- ordered LiMg0.5Cd0.5 (P63/mmc, no. 194): DFT-PBEsol density 3.010 g/cm³, mean distance to the nearest neighbour 2.746 Å, lattice constant a 4.833 Å, lattice constant c 8.214 Å, mean distance from the Cd site to its 11 nearest neighbours 2.954 Å
- ordered Hf0.5Zr0.5WS4 (C2/m, no. 12): DFT-r2SCAN density 6.068 g/cm³, mean distance to the nearest neighbour 2.451 Å, lattice constant a 12.30 Å, lattice constant b 6.715 Å, lattice constant c 7.354 Å, β of the conventional cell 126.4 °
- Au3 Cu3 Sn2 (R-3m, no. 166): DFT-PBE density 12.19 g/cm³, mean distance to the nearest neighbour 2.772 Å, lattice constant a 4.589 Å, lattice constant c 22.83 Å, mean distance from the Au site to its first shell of neighbours 2.981 Å
- Ag1 Al2 Pd1 (Fm-3m, no. 225): DFT-PBE density 7.233 g/cm³, mean distance to the nearest neighbour 2.714 Å, lattice constant a 6.269 Å, mean distance from the Ag site to its 8 nearest neighbours 2.714 Å
- Al2 Lu1 O6 Y1 (I-42m, no. 121): DFT-PBE density 6.782 g/cm³, mean distance to the nearest neighbour 1.967 Å, lattice constant a 5.224 Å, lattice constant c 7.425 Å, mean distance from the Y site to its 12 nearest neighbours 2.633 Å
- ordered PbZr0.5Ti0.5O3 (P4/mmm, no. 123): DFT-PBEsol density 8.205 g/cm³, mean distance to the nearest neighbour 2.140 Å, lattice constant a 4.048 Å, lattice constant c 8.020 Å, mean distance from the Zr site to its 6 nearest neighbours 2.050 Å
- Bi1 Na2 Nb1 O6 (R-3, no. 148): DFT-PBEsol density 5.904 g/cm³, mean distance to the nearest neighbour 2.059 Å, lattice constant a 5.594 Å, lattice constant c 13.82 Å, mean distance from the Na site to its 3 nearest neighbours 2.333 Å
- iridium monosilicide (IrSi) (P213, no. 198), uniaxial strain ε = +1% along [001]: DFT-PBEsol density 13.79 g/cm³, mean distance to the nearest neighbour 2.461 Å, shortest distance from Si to its first shell of neighbours 2.461 Å, longest distance from Si to its first shell of neighbours 2.956 Å, mean transverse strain -0.341 %; vs experimental value: unstrained IrSi (Pnma): density = 13.065 g/cm³ (X-ray)
- Ag5 Mg1 P1 (P4/mmm, no. 123): DFT-PBEsol density 8.124 g/cm³, mean distance to the nearest neighbour 2.655 Å, lattice constant a 4.217 Å, lattice constant c 6.835 Å, mean distance from the Ag site to its first shell of neighbours 2.773 Å
- ZrSeTe (P-6m2): rev-vdW-DF2 density 5.955 g/cm³, mean distance to the nearest neighbour 2.820 Å, lattice constant a 3.781 Å, lattice constant c 13.41 Å, mean distance from the Zr site to its 6 nearest neighbours 2.820 Å
- MgZnSn2O6 (Cm): DFT-PBEsol density 5.799 g/cm³, mean distance to the nearest neighbour 1.997 Å, lattice constant a 11.22 Å, lattice constant b 3.204 Å, lattice constant c 7.062 Å, β of the conventional cell 107.3 °
- ordered Hf0.75Ti0.25O2 (Pmm2, no. 25): DFT-PBEsol density 9.205 g/cm³, mean distance to the nearest neighbour 1.992 Å, lattice constant a 3.513 Å, lattice constant b 7.060 Å, lattice constant c 5.174 Å, mean distance from the Ti site to its 4 nearest neighbours 1.942 Å
- Mo4AlS8 (F-43m), +1.5% biaxial strain in the (001) plane: DFT-PBEsol density 4.840 g/cm³, mean distance to the nearest neighbour 2.315 Å, shortest distance from Al to its first shell of neighbours 2.281 Å, longest distance from Al to its first shell of neighbours 2.281 Å, strain normal to the (001) plane -1.451 %
- C1 Ge1 Sn2 (Pm, no. 6): DFT-PBE density 6.051 g/cm³, mean distance to the nearest neighbour 2.210 Å, lattice constant a 6.489 Å, lattice constant b 3.627 Å, lattice constant c 11.37 Å, β of the conventional cell 97.61 °
- S (P3121): PBE+D3(BJ) density 2.233 g/cm³, mean distance to the nearest neighbour 2.077 Å, lattice constant a 4.327 Å, lattice constant c 4.411 Å, mean distance from the S site to its 2 nearest neighbours 2.077 Å; vs experimental value: S (Fddd): density = 2.06 g/cm³ (293 K)
- B3 Cr1 Fe2 (Amm2, no. 38): DFT-PBEsol density 6.823 g/cm³, mean distance to the nearest neighbour 1.957 Å, lattice constant a 8.741 Å, lattice constant b 2.889 Å, lattice constant c 7.560 Å, mean distance from the Fe site to its 7 nearest neighbours 2.139 Å
- B4 magnesium monosulfide: DFT-PBE density 2.031 g/cm³, mean distance to the nearest neighbour 2.463 Å, lattice constant a 4.050 Å, lattice constant c 6.486 Å, mean distance from the Mg site to its 4 nearest neighbours 2.465 Å; vs experimental value: MgS (cubic, Fm-3m): density = 2.68 g/cm³ (298 K)
- HgMnTe2 (Pmmm): DFT-PBEsol density 8.401 g/cm³, mean distance to the nearest neighbour 2.929 Å, lattice constant a 4.128 Å, lattice constant b 4.157 Å, lattice constant c 5.884 Å, mean distance from the Hg site to its 6 nearest neighbours 2.933 Å
- germanous oxide (GeO) (Pbcm, no. 57): rev-vdW-DF2 density 4.829 g/cm³, mean distance to the nearest neighbour 1.954 Å, lattice constant a 5.463 Å, lattice constant b 5.059 Å, lattice constant c 4.411 Å, mean distance from the Ge site to its 4 nearest neighbours 2.129 Å
- Al6 Au1 Co1 (P-6m2, no. 187): DFT-PBE density 5.432 g/cm³, mean distance to the nearest neighbour 2.481 Å, lattice constant a 4.328 Å, lattice constant c 7.873 Å, mean distance from the Au site to its 11 nearest neighbours 2.760 Å
- VPO5 (C2/m): DFT-PBEsol density 3.249 g/cm³, mean distance to the nearest neighbour 1.551 Å, lattice constant a 8.893 Å, lattice constant b 6.203 Å, lattice constant c 6.202 Å, β of the conventional cell 104.7 °
- ordered Ge0.75Si0.25O2 (Cmmm, no. 65): DFT-r2SCAN density 5.789 g/cm³, mean distance to the nearest neighbour 1.828 Å
- TaPtTe4 (P2/m): r2SCAN+D3(BJ) density 8.920 g/cm³, mean distance to the nearest neighbour 2.729 Å, lattice constant a 6.158 Å, lattice constant b 3.878 Å, lattice constant c 6.910 Å, β of the conventional cell 90.73 °
- Ga2 In1 O6 Y1 (R3, no. 146): DFT-PBEsol density 6.498 g/cm³, mean distance to the nearest neighbour 1.990 Å, lattice constant a 5.330 Å, lattice constant c 13.69 Å, mean distance from the Y site to its 6 nearest neighbours 2.283 Å